formula	case	functional	remark	electric quadrupole interaction constant C_Q(⁶⁷Zn) [MHz]
reduced-density amorphous InGaZnO4 (ρ = 5.53 g cm⁻³)	Zn atom (bonded to 4 O at 1.89 to 2.06 Å), defect-free, melt-quenched sample 3	LAK on r²SCAN geometries	such values missed their lab check; a learned potential made the glass	-26.2